formula & case & theory & remark & result \\
\hline
MoOCl4 adsorbed on Mo(321) with a precoverage of 10.8 NH nm⁻² & 1.11 nm² cell & RPBE//rev-vdW-DF2 & the same calculation in rev-vdW-DF2 missed its lab check on clean surfaces; the layer rearranges into a higher form than its reference, and a lower one may exist; a pose with a barely broken bond is lower; an adsorbed state may be short-lived & adsorbate binding energy (negative = attractive) -1.64 eV \\
Ru(CH2CHCH2)2(cod) adsorbed on Ru(0001) precovered with 1.9 CH2CHCH2 per nm² & 1.59 nm² cell, cod: 1,5-cyclooctadiene & RPBE//rev-vdW-DF2 & the same calculation in rev-vdW-DF2 missed its lab check on clean surfaces & adsorbate binding energy (negative = attractive) 0.72 eV \\
IrCp(CO)2 adsorbed on Ir(111) precovered with 5.6 CO per nm² & 1.61 nm² cell & optB88-vdW//rev-vdW-DF2 & the same calculation in rev-vdW-DF2 missed its lab check on clean surfaces; an adsorbate's ring lies on the surface, and has nearly left its metal & adsorbate binding energy (negative = attractive) -2.41 eV; E_ads − E_ads(clean surface), positive if weaker 1.04 eV \\